First-principles data

When the Y-In-Sn compound Y2In9Sn [P4/mmm] is calculated with DFT (r2SCAN), the lightness (L*) is 92, the a* value is -2, the color parameter b* is 4 and the C* (CIELAB color) is 5.
When ZrNiAl-type AlPdGd is calculated with DFT (r2SCAN), the lightness (L*) is 76, the a* value is 0.00, the color parameter b* is 4 and the C* (CIELAB color) is 4.
When the Ta-Ru compound TaRu7 [P-6m2] is calculated with DFT (r2SCAN), the lightness (L*) is 87, the a* value is -1, the color parameter b* is 2 and the C* (CIELAB color) is 2.
When the Pt-Cu-Au compound PtCuAu2 [R3m] is calculated with DFT (r2SCAN), the lightness (L*) is 83, the a* value is 1, the color parameter b* is 5 and the C* (CIELAB color) is 5.